Calculated properties

At the r²SCAN level, P substituting for Sc at the coincidence interface of Al3Sc(111) with Ru(0001) (one solute atom per 0.87 nm², matched at 3:13 surface cells, rotated by 16.1°, Ru strained by 2.7% and 2.7%) (remark: this method missed its lab check; an idealized interface, with no sites tried inside the Ru; the conductor would break within itself first) shows a free-surface minus interface segregation energy per solute atom (Rice-Wang, negative = embrittling), with the solute on the Ru fracture surface of -0.78 eV and an areal change in interface separation energy caused by the solute, solute left on the Ru surface of -0.14 J/m^2.
At the PBEsol level, Zr at the (21-31) twin boundary in hcp Ru (Γ = 1/0.93 atoms/nm²) (remark: only its sign in r2SCAN was checked against measurements) shows a Rice-Wang embrittlement energy per solute atom, signed negative for embrittlers and positive for cohesion enhancers, solute at its lowest-energy site on either fracture surface of -0.87 eV.
At the r²SCAN level, interstitial F at the C54-TiSi2(001)/N-terminated TiN(111) coincidence interface (1 solute atom/1.38 nm², supercell matching 7:19 surface cells, rotation θ = 4.2°, ε(TiN) = -3.1%, -3.6%, with a < b < c) (remark: this method missed its lab check; an idealized interface, with no sites tried inside the TiN; on the faces it's nearly two separate defects; the fracture surfaces are metastable; may depend strongly on the coverage; the host has moments that may be an artifact; the conductor would break within itself first) shows a Rice-Wang strengthening energy per solute atom (positive = strengthening, negative = embrittling), solute remaining on the TiN surface of -0.97 eV and a shift in the work of separation per unit interface area due to segregation, for cleavage leaving the solute on TiN of -0.11 J/m^2.
According to r²SCAN, interstitial B at the coincidence interface of Al-terminated θ-CuAl2(001) with Ti(0001) (1.08 nm² of interface per solute atom, supercell with 3:15 surface cells, rotation angle 15°, in-plane strains in Ti of 0.1% and -3.6%) (remark: this method missed its lab check; an idealized interface, with no sites tried inside the Ti; the partner has distorted; may depend strongly on the coverage; the host has moments that may be an artifact; the interface was relaxed in a higher electronic state; a lower, rearranged form isn't counted; the conductor would break within itself first; the fracture surfaces are metastable) has a Rice-Wang strengthening energy per solute atom (positive = strengthening, negative = embrittling), solute remaining on the CuAl2 surface of 2.09 eV and a shift in the work of separation per unit interface area due to segregation, for cleavage leaving the solute on CuAl2 of 0.31 J/m^2.
At the rev-vdW-DF2 level, Pd at the coincidence interface of Cu(111) with two sheets of graphene (one solute atom per 0.66 nm², matched at 12:13 surface cells, rotated by 16.1°, graphene strained by -1.5% and -1.5%) (remark: the same calculation in r2SCAN missed its lab check; an idealized interface, with no sites tried inside the graphene) shows a free-surface minus interface segregation energy per solute atom (Rice-Wang, negative = embrittling), with the solute on the Cu fracture surface of 0.04 eV.
According to RPBE, Ga at the coincidence-site-lattice interface Cu(111)/bcc Ta(110) (0.78 nm² of interface per solute atom, supercell with 14:10 surface cells, rotation angle 10.2°, in-plane strains in Ta of 3.1% and -2.7%) (remark: the same calculation in r2SCAN missed its lab check; an idealized interface, with no sites tried inside the Ta; the conductor would break within itself first) has a free-surface minus interface segregation energy per solute atom (Rice-Wang, negative = embrittling), with the solute on the Ta fracture surface of 0.02 eV.
According to r²SCAN, Sn substituting for Al at the coincidence interface of Al-terminated θ-CuAl2(001) with TiN(001) (one solute atom per 0.72 nm², matched at 1:4 surface cells, rotated by 0°, TiN strained by 0.3% and 0.3%) (remark: this method missed its lab check; an idealized interface, with no sites tried inside the TiN) has a Rice-Wang strengthening energy per solute atom (positive = strengthening, negative = embrittling), solute remaining on the TiN surface of 0.41 eV and a shift in the work of separation per unit interface area due to segregation, for cleavage leaving the solute on TiN of 0.09 J/m^2.
According to RPBE, Cr at the coincidence interface of Rh(111) with Al-terminated α-Al2O3(0001) (one solute atom per 0.75 nm², matched at 3:1 surface cells, rotated by 30°, Al2O3 strained by -2.2% and -2.2%) (remark: the same calculation in r2SCAN missed its lab check; an idealized interface, with no sites tried inside the Al2O3; the cell's two interfaces act on each other across the thin layer) has a free-surface minus interface segregation energy per solute atom (Rice-Wang, negative = embrittling), with the solute on the Rh fracture surface of 0.00 eV.
According to PBEsol, interfacial V in the Ru(0001)/Ti-TiN(111) coincidence interface (Ti-terminated TiN) (one solute per 1.01 nm² of interface, lattice-matched at 16:13 surface cells with a 13.9° twist, mismatch strain of 0.3% and 0.3% taken up by TiN) (remark: the same calculation in r2SCAN missed its lab check; an idealized interface, with no sites tried inside the TiN; the conductor would break within itself first) has a free-surface minus interface segregation energy per solute atom (Rice-Wang, negative = embrittling), with the solute on the Ru fracture surface of -0.40 eV.
According to RPBE, an O interstitial at the Σ11 (113)/[1-10] symmetric tilt GB in NiSi2 (fluorite structure) (Γ = 1/0.72 atoms/nm²) (remark: not checked against measurements; it's nearly two separate defects in one place; the fracture surfaces are metastable; the cut leaves faces that lie above the crystal's plain ones) has a free-surface minus interface segregation energy per solute atom (Rice-Wang, negative = embrittling), with the solute at its as-cleaved surface site of 0.83 eV.
According to r²SCAN, Cu (fcc) sigma-7 (321)[-111] symmetric tilt grain boundary with Zr solute (Γ = 1/0.96 atoms/nm²) (remark: only its sign was checked against measurements) has a free-surface minus interface segregation energy per solute atom (Rice-Wang, negative = embrittling), with the solute at its as-cleaved surface site of 0.81 eV and a ΔW_sep (solute at its as-cleaved surface site) of 0.14 J/m^2.
At the r²SCAN level, In-for-Al substitution at the Σ5 (310)[001] STGB of θ-CuAl2 (Γ = 1/0.91 atoms/nm²) (remark: not checked against measurements) shows a Rice-Wang embrittlement energy per solute atom, signed negative for embrittlers and positive for cohesion enhancers, solute at its lowest-energy site on either fracture surface of -0.60 eV, a ΔW_sep per unit area with the solute on its preferred fracture surface, at the most stable site of -0.11 J/m^2 and a free surface segregation energy E_seg (bulk CuAl2 substitutional reference, solute in its lowest-energy site on either fracture surface, exothermic negative) of -0.95 eV.
At the r²SCAN level, the In-decorated bcc Mo Σ3(110) twist GB (Γ = 1/0.84 atoms/nm²) (remark: only its sign was checked against measurements) shows a free-surface minus interface segregation energy per solute atom (Rice-Wang, negative = embrittling), with the solute at its as-cleaved surface site of -2.05 eV and a ΔW_sep (solute at its as-cleaved surface site) of -0.39 J/m^2.
According to RPBE, substitutional B on a Si site at the C54 TiSi2(001)/Ta-terminated WC-type TaN(0001) coincidence interface (1 solute atom/1.38 nm², supercell matching 7:19 surface cells, rotation θ = 4.2°, ε(TaN) = -1.2%, -1.8%, with a < b < c) (remark: the same calculation in r2SCAN missed its lab check; an idealized interface, with no sites tried inside the TaN; the conductor would break within itself first) has a Rice-Wang strengthening energy per solute atom (positive = strengthening, negative = embrittling), solute remaining on the TaN surface of 0.14 eV.
According to RPBE, Cu_Ni at the CSL interface between NiAl(110) and bcc Ta(110) (0.70 nm² of interface per solute atom, supercell with 2:3 surface cells, rotation angle 0°, in-plane strains in Ta of 0.1% and 0.1%) (remark: the same calculation in r2SCAN missed its lab check; an idealized interface, with no sites tried inside the Ta; the conductor would break within itself first) has a Rice-Wang strengthening energy per solute atom (positive = strengthening, negative = embrittling), solute remaining on the NiAl surface of -0.28 eV.
According to RPBE, Ru-doped Σ5 (310)[001] symmetric tilt grain boundary of bcc W (Γ = 1/0.79 atoms/nm²) (remark: only its sign in r2SCAN was checked against measurements) has a Rice-Wang embrittlement energy per solute atom, signed negative for embrittlers and positive for cohesion enhancers, solute at its lowest-energy site on either fracture surface of -0.71 eV.